DFT results

| Compound | System | Functional | Remark | Co 2p3/2 XPS peak position on a Fermi-referenced binding-energy scale calibrated with one measured line [eV] |
|---|---|---|---|---|
| clean Co(0001) | surface Co atom (bonded to 9 Co, and to N of the adsorbate; 0.2 Å above the adsorbate-free surface's top heavy atom) beside the adsorbed product of the step aniline → NHPh* + H* (aniline dissociates at a bond to H), adsorbate coverage of 1.19 per nm² | r²SCAN ΔSCF on r²SCAN+rVV10 geometries | its lab check passed, but had no case like this; its calibration, in a metal, may not carry over; the product may have lower forms; about the mean of a spin-split line | 778.43 |
| adsorbate-free CoSi2(111) cut to expose an intact Si-Co-Si sandwich layer | surface Co atom (bonded to 7 Si, and to Al of the adsorbate; 0.6 Å below the adsorbate-free surface's top heavy atom; one of 3 alike) beside reacted AlEt3 (split into C2H5Al (on Co and Si) and 2 × C2H5 (on Si)), adsorbate coverage of 0.91 per nm² | r²SCAN ΔSCF on r²SCAN+rVV10 geometries | its lab check passed, but had no case like this; its calibration, in a metal, may not carry over; other products may be lower | 778.22 |